First-principles data

| compound | space group | case | method | remark | result |
|---|---|---|---|---|---|
| cubic AlNaCs₂F₆ | #225 | under biaxial strain of -2% in the (001) plane | r2SCAN | - | elastic strain energy 1.796 meV atom⁻¹; mean in-plane normal stress in the tension-positive convention -0.920 GPa |
| 15R-ZnS | #160 | +4.5% equibiaxial strain in (0001), other strain components zero | PET-MAD-S 1.6 (machine-learned potential) | - | elastic strain energy 40.85 meV atom⁻¹; mean in-plane normal stress in the tension-positive convention 6.722 GPa |
| orthorhombic NiGe | - | under biaxial strain of -2% in the (001) plane | r2SCAN | doubtful | elastic strain energy 7.706 meV atom⁻¹ |
| V2TaSn | Cmcm | -1.5% biaxial strain in the (001) plane | PET-OMat-S (machine-learned potential) | - | elastic strain energy 6.656 meV atom⁻¹; mean in-plane normal stress in the tension-positive convention -4.449 GPa |
| ordered Ge₀.₅Si₀.₅C | #115 | under biaxial strain of +1.2% in the (001) plane | GFN1-xTB (tight binding) | - | elastic strain energy 3.311 meV atom⁻¹; mean in-plane normal stress in the tension-positive convention 3.718 GPa |
| HgTe | P3221 | +3.6% shear strain between [11-20] and [0001] | r²SCAN+D4 | - | elastic strain energy 2.192 meV atom⁻¹; shearing stress (τ) 0.618 GPa |
| BiAg₂AsO₆ | #5 | +1.2% [100] uniaxial strain | PBEsol | - | elastic strain energy 0.765 meV atom⁻¹; uniaxial stress σ (positive in tension) 1.517 GPa |
| half-Heusler ScPdSb | F-43m | +1.5% biaxial strain in the (001) plane, other dimensions held | LDA | - | elastic strain energy 7.303 meV atom⁻¹; mean in-plane normal stress in the tension-positive convention 3.736 GPa |
| Al₂GaInN₄ | #166 | +2% equibiaxial strain in (0001), other strain components zero | PBEsol | - | elastic strain energy 13.48 meV atom⁻¹; mean in-plane normal stress in the tension-positive convention 10.86 GPa |
| SnAg₂GeBr₆ | #146 | -4.5% [0001] uniaxial strain | r2SCAN | - | elastic strain energy 1.956 meV atom⁻¹; uniaxial stress σ (positive in tension) -0.426 GPa |
| InLuSe₂ | #160 | under biaxial strain of +0.5% in the (0001) plane | r2SCAN | - | elastic strain energy 0.350 meV atom⁻¹; mean in-plane normal stress in the tension-positive convention 0.408 GPa |
| ordered Si₀.₅Ge₀.₅ | #164 | +1.5% equibiaxial strain in (0001), other strain components zero | Tersoff (force field) | - | elastic strain energy 6.332 meV atom⁻¹; mean in-plane normal stress in the tension-positive convention 3.079 GPa |
| Rb2TeS2 | Cmc21 | +3% biaxial strain in the (001) plane | r2SCAN | - | elastic strain energy 6.946 meV atom⁻¹; mean in-plane normal stress in the tension-positive convention 1.056 GPa |
| cassiterite (SnO₂) | - | -2% [001] uniaxial strain | MACE-MPA-0 (machine-learned potential) | - | elastic strain energy 4.248 meV atom⁻¹; uniaxial stress σ (positive in tension) -5.469 GPa |
| HgCdZn₂S₃Se | #38 | under biaxial strain of +0.75% in the (100) plane | PET-OMat-S (machine-learned potential) | - | elastic strain energy 0.902 meV atom⁻¹; mean in-plane normal stress in the tension-positive convention 0.776 GPa |
| chalcopyrite BeGeN₂ | - | under biaxial strain of -0.8% in the (100) plane | PET-MAD-S 1.6 (machine-learned potential) | - | elastic strain energy 1.275 meV atom⁻¹; mean in-plane normal stress in the tension-positive convention -2.888 GPa |